Simulation summary

In (I4/mmm), +2% uniaxial strain along [001] | PBEsol+D3 (remark: doubtful: the k-mesh, or the interpolation on it, may be too coarse) | energy relative to the unstrained cell 1.245 meV/atom | uniaxial stress, positive in tension 0.994 GPa